First-principles data

[r2SCANh] Nb16CrBa7O48 [Pm]: volume = 13.8 Å³/atom
[r2SCAN+U] V7CaO8 [C2/m]: volume = 10.5 Å³/atom
[r2SCANh] NiBiKTeO6 [Pc]: volume = 12.5 Å³/atom
[r²SCAN] Th3Ge [I-4], NSP calculation: volume = 29.3 Å³/atom
[r²SCAN] CuZrNS [R-3m]: volume = 14.2 Å³/atom
[r²SCAN] CaCdTe2O8 [P2/c]: volume = 13.5 Å³/atom
[r2SCAN+rVV10] AlGa3Ag4Te8 [P-4]: volume = 30.2 Å³/atom
[r²SCAN] Ba2GaRhSe5 [P-1]: volume = 27.8 Å³/atom